Simulation summary

| crystal | symmetry | system | theory | remark | result |
|---|---|---|---|---|---|
| orthorhombic Mn-Fe-Pt-Ni compound Mn2Fe3Pt4Ni3 | Amm2 | -3% [001] uniaxial strain | PBE | - | net magnetization 1.57 Bohr magnetons per atom |
| monoclinic Na2H2OSe | Pm | 4 GPa | PBE | - | electron band mass 0.32 m_0 |
| La2YAl3O9 | P4/mmm | +0.75% biaxial strain in the (001) plane | r2SCAN | - | mean atomic volume 10.7 Å³ per atom |
| tetragonal Na5AuO2S | P4/mmm | under biaxial strain of -2.4% in the (001) plane, other dimensions fixed | PBE0@PBE | - | theoretical smallest direct gap 4.273 eV |
| AgCuIn2S4 | I-4 | - | PET-MAD-S 1.6 (machine-learned potential) | - | formation energy from the elements -0.62 eV/atom |
| trigonal SnBi2Sb2Te7 | P-3m1 | 1.5 GPa | HSE06@PBE | doubtful: the step to a band edge, which was taken from another method's bands, may not hold here | theoretical band gap E_g 0.22 eV |
| rhombohedral LiAgTaNbO6 | R3 | - | PW91 | - | theoretical band gap E_g 2.08 eV |
| monoclinic Cd4SSeTe2 | Pm | 1.5 GPa | PBE+D3 | - | electron band mass 0.06 m_0 |